First-principles data

crystal & space group & method & onset of direct absorption at 1 per μm [eV] & calculated onset above band gap [eV] & onset of direct absorption at 10 per μm [eV] & direct absorption at 589 nm [per μm] & efficiency of an ideal solar cell 0.5 μm thick by direct absorption [%] \\
\hline
trigonal Cs1 I6 Pb1 Sc1 & #149 & r²SCAN shifted to the HSE06 gap + spin-orbit coupling & 3.14 & 0.02 & 3.16 & 0.00 & 3.2 \\